Calculated properties

compound & symmetry & case & functional & remark & result \\
\hline
Sr3Rh4Zn2 & C2/m, #12 & - & PET-OMAD-S (machine-learned potential) & - & Hill-averaged shear modulus G_H 30.56 GPa; E_Hill 80.78 GPa; Hill-averaged Poisson ratio 0.322; polycrystalline longitudinal elastic wave velocity v_l 4.101 km s⁻¹; speed of sound (shear waves, polycrystal) 2.102 km s⁻¹; Debye temperature derived from elastic moduli 252.2 K \\
Mg2Zn4S3Se3 & Pm, #6 & - & HSE06 & - & calculated largest gap near E_F 2.934 eV; calculated gap between the highest occupied and lowest unoccupied levels 2.934 eV \\
LiMnBO3 & P-6, #174 & neutral vacant O site (site 3 of 3), 36 atoms/cell & HSE12s & not the ground state & calculated largest gap near E_F 3.171 eV; calculated gap between the highest occupied and lowest unoccupied levels 3.171 eV; net spin magnetisation per cell 30 Bohr magnetons; highest spin magnetic moment among all atomic sites 4.497 Bohr magnetons \\
Au5In & P4/mmm, #123 & - & HSE06 & - & density of states within about 0.4 eV of the Fermi energy 0.277 states/eV per atom \\
La2W2O9 & P-1 & Sc substituting for La (site 1 of 2), 1 in 4 & r²SCAN+D3(BJ) & - & energy of substitution 2.24 eV \\
V5Ga2Si & I4/mcm, #140 & Al atom occupying a Ga lattice site, with 12.5% aluminum & r2SCAN & - & a-axis length 6.315 Å; lattice constant c 10.89 Å; avg. dopant–NN distance (9 neighbors) 2.521 Å; relative variation of the volume per atom 0.088 % \\
YAgAl4Ge2 & R-3m & (10-10) surface, 4.9 Å film & r2SCAN & - & surface energy per unit area 1.18 J m-2 \\
Hf3Co4Si4 & Immm, #71 & neutral Si-on-Co antisite defect, 33 atoms/cell & r2SCAN & - & density of states within about 0.4 eV of the Fermi energy 0.494 states/eV per atom \\